Ra3Ba (Pm-3m) was studied in DFT (r2SCAN), where its mass density equals 4.68 g/cm^3, its signed distance to the hull of all other phases (positive above) equals 26 meV/atom, its cohesive energy per atom equals 1.58 eV per atom and its Fermi-level density of states equals 0.88 per eV per atom.
TiAuAl (P6_3/mmc) was studied in DFT (r2SCAN), where its mass density equals 9.19 g/cm^3, its cohesive energy per atom equals 4.46 eV per atom and its Fermi-level density of states equals 0.57 per eV per atom.
Tl2SrO2 (R-3m) was studied in DFT (r2SCAN), where its mass density equals 8.25 g/cm^3.
Within optB86b-vdW, PbSiP (P-3m1) is found to have a mass density of 6.16 g/cm^3, a signed distance to the hull of all other phases (positive above) of 42 meV/atom and a Fermi-level density of states of 0.24 per eV per atom.
La2GaI2 (P-3m1) was studied in r2SCAN+rVV10, where its mass density equals 5.39 g/cm^3, its cohesive energy per atom equals 4.10 eV per atom and its Fermi-level density of states equals 0.462 per eV per atom.
HoBiTe3 (R3c) was studied in DFT (r2SCAN), where its mass density equals 6.86 g/cm^3.
Hf3Ru2RhSn3 (P-62m) was studied in DFT (r2SCAN), where its mass density equals 11.99 g/cm^3, its signed distance to the hull of all other phases (positive above) equals 10 meV/atom, its cohesive energy per atom equals 5.86 eV per atom and its Fermi-level density of states equals 0.26 per eV per atom.
ScAlCO (P-3m1) was studied in DFT (r2SCAN), where its mass density equals 3.56 g/cm^3 and its signed distance to the hull of all other phases (positive above) equals 38 meV/atom.
CaLaH4F (R3m) was studied in DFT (r2SCAN), where its mass density equals 3.93 g/cm^3 and its cohesive energy per atom equals 3.72 eV per atom.
CsNbB2O6 (Pmn21) was studied in r2SCAN+rVV10, where its mass density equals 3.94 g/cm^3, its signed distance to the hull of all other phases (positive above) equals -12 meV/atom and its cohesive energy per atom equals 6.47 eV per atom.
Within r2SCAN+rVV10, Cs2AuF (R-3m) is found to have a mass density of 5.89 g/cm^3, a signed distance to the hull of all other phases (positive above) of 82 meV/atom and a cohesive energy per atom of 3.10 eV per atom.
Within DFT (r2SCAN), ScCoAl5 (P4/mmm) is found to have a mass density of 3.55 g/cm^3, a signed distance to the hull of all other phases (positive above) of -4 meV/atom, a cohesive energy per atom of 4.29 eV per atom and a Fermi-level density of states of 0.30 per eV per atom.